DFT results

ErCoSi2 (space group Cmcm) by DFT (r2SCAN) => elastic constant (C44) 81.7 GPa, elastic constant (C55) 51.8 GPa, elastic constant (C66) 67.5 GPa
monoclinic cesium thallium platinum oxide (Cs2Tl2PtO6) (space group C2/m, no. 12) by DFT (r2SCAN) => gap slope with pressure 40.7 meV/GPa, theoretical gap slope with log volume -2.78 eV, theoretical least direct gap slope with log volume -2.54 eV, hydrostatic bulk modulus 68.3 GPa
TlBrF (space group Pm) by r²SCAN+rVV10 => energy above hull 24 meV/atom, cohesive energy 2.94 eV/atom, density 6.83 g/cm³, formation energy with spin-orbit coupling -1.315 eV/atom
η-manganese(II) nitride (space group I4/mmm, no. 139) by DFT (r2SCAN) => states at the Fermi level per eV per atom of its element (Mn 3d) 0.33, states at the Fermi level per eV per atom of its element (N 2p) 0.11